Calculated properties

Crystal  Space group  System  Functional  Remark  Result
metal-insulator-metal stack (monoclinic HfO$_{2}$(001), Ti$_{3}$AlC(001) electrodes)  -  Ti atom (bonded to 2 C at 2.12 to 2.17 Å, 1 O at 2.13 Å and 2 Al at 2.78 to 2.92 Å; bonded to the added C; in the electrode's outer plane) at interstitial C (0.5 Å outside the electrode's outer plane) in a stack  r²SCAN ΔSCF  atoms' shifts narrowly missed their lab check; one small model of the interface; the stack's own moments are left out  Ti 2p3/2 core-electron binding energy (CEBE) from the Fermi level, with one-line calibration to experiment 454.41 eV; Ti 2p core-electron binding energy (CEBE) minus its mean inside the electrode without the defect 0.24 eV
anatase TiO$_{2}$ (I41/amd) with a 1.56% Sb fraction on the Ti sublattice (4.6×10²⁰ cm⁻³)  -  neutral dopants on a regular lattice, r2SCAN cell of the dopant-free crystal, SOC off  TASK on r²SCAN geometries  not checked against measurements  Fermi velocity relative to that of the undoped band, corrected for supercell zone folding 0.98; Bloch spectral weight of the unfolded band at the Fermi level E$_{F}$ 97 %; Sb-projected weight of the band at E$_{F}$ 0.0 %; contribution of the replaced host atom to the band at the Fermi surface before doping 1.5 %
zinc and tin co-doped GaN, rocksalt phase, at 4.17% and 4.17% of the cation sites, respectively  -  unstressed, disorder represented by a single Ga$_{44}$Zn$_{2}$Sn$_{2}$N$_{48}$ quasirandom cell  r2SCAN  the same calculation in r2SCAN+rVV10 missed its lab check  ΔE vs. wurtzite (B4) 902.4 meV per formula unit
α-quartz GeO$_{2}$  P3$_{1}$21  nitrogen-yttrium pair (N$_{\mathrm{O}}$–Y$_{\mathrm{Ge}}$), charge 0, spin 1, about C1 symmetry, nucleus: N with 1 Ge at 1.87 Å and 1 Y at 2.56 Å, part of the defect and with the most spin  DD-PBE0 on HSE06 geometries  -  isotropic part of the nitrogen-14 hyperfine tensor 19.3 MHz; ¹⁴N anisotropic hyperfine constant b (A∥ = a + 2b) -22.3 MHz; quadrupolar coupling constant C$_{Q}$ for nitrogen-14 -3.80 MHz; net unpaired spin inside the atomic Voronoi polyhedron 1.889 electrons
(01-12) surface of InF$_{3}$  -  ligand transfer F* + BBr3 → Br* + BFBr2, which hands Br to a top In atom (originally bonded to 6 F), 1.17 nm^2 surface supercell  RPBE//r²SCAN+rVV10  not checked against measurements  energy of the lowest-energy bound state located relative to the separated reactants -1.53 eV; ΔE (most strongly bound state found → separated products) 0.54 eV
amorphous Ga-Zn oxide (Ga:Zn = 2:1)  -  Ga atom (bonded to 4 O; 3.97 Å from the defect) at an O vacancy (charge 0; the missing O was bonded to 2 Ga and 1 Zn; nearest metals Ga at 1.2 Å, Ga at 1.5 Å, Zn at 2.7 Å, Ga at 3.5 Å and Zn at 3.6 Å)  r2SCAN  not checked against measurements; a learned potential made the glass; includes a lasting rearrangement of the glass; with the core hole its sign may differ  initial-state Ga 1s core-level binding energy shift relative to the Ga average in the defect-free film -0.47 eV; defect-induced initial-state shift in the Ga 1s binding energy of the same atom -0.27 eV
ScAl$_{7}$N$_{8}$  Cm  lithium-for-aluminum substitution, ordered-alloy cell, site 2a, N coordination number 4, mean interatomic distance to these N atoms 1.91 Å  r2SCAN  the spin is unsure; this charge state isn't settled  m$_{loc}$(Li), q = +2, PAW-sphere projection 0.01 μ_B; m$_{loc}$(Li), q = +1, PAW-sphere projection 0.01 μ_B
gas-phase dissociative electron attachment e⁻ + La(OEt)3 → La(OEt)2⁻ + OEt  -  -  r²SCAN-D4//ωB97X-D3(BJ)  not checked against measurements; a structure keeps a stray imaginary mode  thermochemical threshold at 0 K 3.88 eV
the aqueous oxidation of the Si-Si bond of Si(SiH3)F2-SiH3 (a cluster model of silicon) by H2O2  -  1 further explicit water, etchant at 1 mol/L, multistep oxidation  ωB97M-V/C-PCM//B3LYP-D4  this method missed its lab check; the change with temperature is unreliable  log10(k$_{Eyring}$/s⁻¹) per bond at 80 °C with 1 mol/L etchant -5.9
amorphous In-Ga-Zn oxide (In:Ga:Zn = 1:3:2)  -  O atom (bonded to 2 Ga and 1 Zn; 3.62 Å from the defect) at interstitial H (charge -1; as H on metal; nearest metals Ga at 1.8 Å, Zn at 1.8 Å, Zn at 2.8 Å, In at 2.9 Å and Ga at 3.1 Å)  r2SCAN  not checked against measurements; a learned potential made the glass; usually not the lowest form at this charge; without the cell's charged background, about 0.2 eV higher per unit of positive charge; with the core hole its sign may differ  initial-state O 1s core-level binding energy shift relative to the O average in the defect-free film -0.22 eV; defect-induced initial-state shift in the O 1s binding energy of the same atom 0.06 eV
bare Mo(110)  -  band of the symmetric C-H stretch of CH3 bonded to three Mo (one mode per cell) at the reacting site before the step Me* → CH2* + H* (earlier: Me is adsorbed alone), 1.1 nm² cell  PBEsol  not checked against measurements  integrated IR absorption intensity per cell, polarised along the surface normal 0.4 km/mol
SiO$_{2}$(101) (α-cristobalite, 4.9 single silanols/nm²)  -  band of the symmetric C-H stretch of CH3 bonded to C (6 modes per cell) at the reacting site after the step O-H* + Hf(OiPr)4 → O-Hf(OiPr)3* + iPrOH, supercell cross-section 1.6 nm²  rev-vdW-DF2  the product may have lower forms  average bond length for the stretching mode 1.102 angstrom
A-La$_{2}$O$_{3}$  -  cobalt-for-lanthanum substitution, net magnetization 4 μB (q = 0), 3 μB (q = -1)  DD-r²SCAN  -  total mass-weighted distortion ΔQ (0/-1) 2.33 amu^½ Å; max. atomic displacement, 0/-1 0.16 angstrom
a-InGaZnO$_{4}$ at a low density of 4.75 g/cm³  -  O atom (neighbours Ga at 1.84 Å (which has 4 O), In at 2.11 Å (6 O), In at 2.20 Å (5 O)), quenched sample no. 7, free of defects, convolved with a 1 eV broadening function, energies calibrated on the observed peak of ZnO  r²SCAN with half a core hole  such values missed their lab check; a learned potential made the glass  O K-edge absorption threshold (taken at a cross-section of 0.25 Mb) 531.99 eV; O K-edge absorption centroid position in the 528–548 eV window 538.65 eV; photon energy of the 1st of 4 absorption maxima at the oxygen K edge 533.9 eV; O K-edge absorption peak energy (2nd of 4 peaks) 537.5 eV; energy of the 3rd of 4 absorption maxima at the oxygen K edge 539.4 eV; O K-edge NEXAFS peak position (4th of 4) 543.7 eV
In2O3 (Ia-3) with H on 1.04% of the O sites (4.8×10²⁰ cm⁻³)  -  periodic array of neutral dopants, at the undoped r2SCAN lattice, no spin-orbit coupling  TASK on r²SCAN geometries  the same calculation in HSE06 missed its lab check  theoretical host band gap change from the same number of free electrons alone (jellium countercharge, no dopant atoms) -0.025 eV; increase in the optical gap ΔE$_{g}$,opt (undoped host, equal electron density in jellium) 0.746 eV; optical mass of the pristine host at the same free-electron density with compensating jellium 0.344 m_0; unscreened free-carrier plasma energy of the undoped crystal with as many electrons and a uniform neutralising background 1.38 eV
an O vacancy near the interface of GeO2 on Ge(001)  -  5.1 Å into the amorphous GeO2 from interface 2, total charge 0, reaction: Ge-Ge + a free H atom → Ge• + H-Ge, or a bridge of H  HSE06 + transition-state theory with a kT/h prefactor  one path at one site in one model; not checked against measurements  log10 of the reverse-reaction rate per second with zero-point vibrational energy correction, 125 °C -13.6; log10 of the reverse-reaction rate per second with zero-point vibrational energy correction, 400 °C -2.5
TiSi$_{2}$  Fddd  I bound to the Ti vacancy, I with 4 Ti and 10 Si neighbors, one Si leaving its site to form the antisite Si_Ti  r2SCAN  not checked against measurements; the small cell strains the interstitial, raising its energy  interstitial I–vacancy binding energy without zero-point correction (positive = attractive) 2.41 eV; ZPE-corrected binding energy of interstitial iodine to the vacancy (positive for attraction) 2.41 eV
H$_{2}$O$_{2}$/NH$_{3}$-mediated oxidation of the Ge-Ge bond of Ge(GeH$_{3}$)$_{2}$(OH)-GeH$_{3}$ (cluster model for Ge) in water  -  stepwise oxidation by 1 molar preassociated etchant with 3 added explicit waters  PBE0-D3(BJ)/SMD//B3LYP-D4  this method missed its lab check; the change with temperature is unreliable; ωB97M-V's barriers for Ge and SiGe are far above those from measured etch rates  log10 of the pseudo-first-order Eyring rate constant per bond in s⁻¹ at 80 °C and 1 mol/L preassociated etchant -2.8
Ru(0001) with a quarter monolayer of atomic oxygen adsorbed at hcp hollows in a (2×2) arrangement  -  surface Ru atom (bonded to 9 Ru, and to O of the adsorbate; 1.1 Å below the adsorbate-free surface's top heavy atom) beside intact adsorbed WOCl4, surface concentration Γ = 0.99 nm⁻²  PBEsol ΔSCF on r²SCAN+rVV10 geometries  its lab check passed, but had no case like this; at best metastable, as a reacted form is lower  E$_{B}$(Ru 3d5/2) (E$_{F}$ = 0, calibrated to one experimental line) 279.71 eV; E$_{B}$(Ru 3d5/2) − E$_{B}$(substrate Ru 3d5/2) -0.28 eV
amorphous In-Ga-Zn oxide (In:Ga:Zn = 3:1:1)  -  Zn atom (bonded to 4 O at 1.91 to 2.09 Å), defect-free, quenched sample 8  HSE06 on r²SCAN geometries  such values missed their lab check; a learned potential made the glass  zinc-67 quadrupolar coupling C_Q 29.6 MHz
germanium (100) surface in the 2×1 reconstruction with one hydrogen atom at each end of every dimer  -  etch step (*Ge)2(*GeH)Ge• + CH3Cl(g) → (*Ge)2(*GeH)GeCl + CH3(g) (the dangling bond taking Cl from CH3Cl), supercell cross-section 1.28 nm²  rev-vdW-DF2//r²SCAN+rVV10  r2SCAN+rVV10 missed its lab check on barriers; semilocal DFT tends to lower or remove radicals' barriers  ΔE‡ relative to the adsorbed reactants 0.46 eV; transition-state energy relative to the separated reactants 0.22 eV; reverse activation barrier with respect to the adsorbed final state 0.15 eV; overall activation barrier including desorption (largest uphill energy difference from any state to a later one) 0.46 eV
dissociation of adsorbed Al(CH$_{3}$)Cl into adsorbed AlCl and CH$_{3}$ on the (101) surface of θ-CuAl$_{2}$, Al/Cu-terminated  -  -  harmonic transition-state theory on optB88-vdW//rev-vdW-DF2  the same calculation in rev-vdW-DF2 missed its lab check on barriers  200 °C forward rate constant, log10(k/s⁻¹) 4.2; 300 °C forward rate constant, log10(k/s⁻¹) 5.5; 400 °C forward rate constant, log10(k/s⁻¹) 6.4; log₁₀(k_−1/s⁻¹), reverse step, per site with θ = 1 for each reacting adsorbate, T = 300 °C 6.8
rutile TiO$_{2}$  P4$_{2}$/mnm  ruthenium-for-titanium substitution, charge +2, spin 1, about C2 symmetry, nucleus: O with 1 Ru at 1.80 Å and 2 Ti at 2.13 Å, 1.8 Å from the atom with the most spin  HSE06  -  isotropic ¹⁷O hyperfine constant A$_{iso}$ -4.88 MHz; A$_{dip}$(¹⁷O) (A∥ = A$_{iso}$ + 2A_dip) -11.0 MHz; quadrupolar coupling constant χ of oxygen-17 -3.82 MHz; EFG asymmetry parameter η 0.82; net unpaired spin inside the atomic Voronoi polyhedron 0.136 electrons; s-orbital spin population in the atom's PAW sphere 0.002 electrons
(Li, Sc)-codoped w-ZnO with Li on 8.33% and Sc on 8.33% of cation sites  -  σ = 0, Zn$_{40}$Li$_{4}$Sc$_{4}$O$_{48}$ SQS (one configuration), lowest path found for P reversal of 48 f.u., no constraint on the path  r²SCAN+rVV10  -  volume per cation at the transition state 22.56 Å3; c/a (TS) 1.303; theoretical energy band gap (at the transition state) 1.50 eV
reaction MoOCl$_{4}$* + H* → MoOCl$_{3}$* + HCl* on Si-terminated Mo$_{3}$Si(110) precovered with 14.8 H per nm²  -  cell cross-section 1.35 nm^2  r²SCAN+rVV10//rev-vdW-DF2  the same calculation in rev-vdW-DF2 missed its lab check on clean surfaces' barriers; the barrier may be too high, as the path starts above the reactants' lowest state; the layer rearranges into a higher form than its reference, and a lower one may exist; the clean surface's value is doubtful; the barrier may be too low, as DFT didn't follow the whole path  ΔΔE_TS (covered − clean, each vs. gas phase) 0.94 eV
polar orthorhombic (Pca21) Hf0.75Zr0.25O2 with Ga on 12.5% of the cation sites and compensating vacancies on 3.12% of the O sites  -  stress-free, one quasi-random Hf21Zr7Ga4O62 cell  r²SCAN+rVV10  not checked against measurements  one third of the trace of the optical dielectric tensor 4.66
CH$_{3}$CH$_{2}$CH$_{3}$* dissociation to CH$_{3}$CHCH$_{3}$* + H* on the Ti$_{5}$Si$_{3}$(0001) surface exposing both Si and Ti  -  -  rev-vdW-DF2  the program warned about an electronic state  r(C···H) of the scissile bond in the transition structure 1.50 angstrom; magnitude of the imaginary vibrational wavenumber at the saddle point, slab kept rigid 863 cm⁻¹; E$_{ZPE}$(TS) − E$_{ZPE}$(IS) -0.16 eV
amorphous oxide with a metal composition of In:Ga:Zn = 3:2:1  -  Zn atom (bonded to 4 O; 3.68 Å from the defect) at an O vacancy (charge +2; the missing O was bonded to 1 In, 1 Ga and 1 Zn; nearest metals In at 2.2 Å, Ga at 2.5 Å, Zn at 2.7 Å, Zn at 2.7 Å and In at 3.5 Å)  r2SCAN  not checked against measurements; a learned potential made the glass; without the cell's charged background, about 0.2 eV higher per unit of positive charge; with the core hole its sign may differ  initial-state Zn 1s core-level binding energy shift relative to the Zn average in the defect-free film 0.19 eV; defect-induced initial-state shift in the Zn 1s binding energy of the same atom 0.03 eV
Co on Si's site near the interface of pseudomorphic Si0.75Ge0.25 on Si(001)  -  interface 1, 2.1 Å into Si$_{0.75}$Ge$_{0.25}$, 4×Si coordination  HSE06  one site in one model  spin-only total magnetic moment of the supercell, charge state -1 2 μ_B; closest-neighbor bond length of the Co atom, to Si, charge state -1 2.307 angstrom; net atomic charge on the Co atom from IAO population analysis, charge state -1 0.68 e; largest Hirshfeld-projected spin on any one atom, an Co atom, charge state -1 1.96 μ_B
α-Al2O3  R-3c  La on Al's site next to La on Al's site, charge +1, spin 1/2, about C1 symmetry, nucleus: Al with 6 O at 1.80 to 2.01 Å, 1.96 Å from the atom with the most spin  HSE06  the isotropic part lacks core polarization  isotropic component of the aluminum-27 hyperfine interaction -14.9 MHz; axial part b of the aluminum-27 hyperfine interaction (A∥ = A$_{iso}$ + 2b) 0.52 MHz
nitrogen-vacancy–fluorine complex near the interface of Si$_{3}$N$_{4}$-capped polar Al$_{0.25}$Ga$_{0.75}$N  -  3.9 Å from interface 1 on the Al$_{0.25}$Ga$_{0.75}$N side, metal-face Al$_{0.25}$Ga$_{0.75}$N(0001) in contact with Si$_{3}$N$_{4}$  HSE06  one site in one model; not checked against measurements  E$_{b}$(F) at constant q = +2 (vs. free F atom, E$_{b}$ > 0 means bound) 6.20 eV; E$_{b}$(F) at constant q = +1 (vs. free F atom, E$_{b}$ > 0 means bound) 3.93 eV; E$_{b}$(F) at constant q = 0 (vs. free F atom, E$_{b}$ > 0 means bound) 4.48 eV; binding energy relative to an isolated F atom (positive if bound) with the Fermi level at the valence band maximum of Al$_{0.25}$Ga$_{0.75}$N 5.51 eV; F binding energy relative to the gas-phase atom (positive when bound, E$_{F}$ midway between the VBM and CBM of Al$_{0.25}$Ga$_{0.75}$N) 4.93 eV; F binding energy E$_{b}$ (free-atom reference, positive if bound, E$_{F}$ at the Al$_{0.25}$Ga$_{0.75}$N CBM) 4.04 eV
bare Rh(111)  -  band of the rock of CH3 bonded to Al and Rh (the higher in wavenumber of 2 such; one mode per cell) at the reacting site after the step AlMe3 → AlMe2* + Me*, 1.0 nm² cell  PBEsol  such values missed their lab check in r2SCAN+rVV10; the product may have lower forms  vibrational frequency in the harmonic approximation 691 cm⁻¹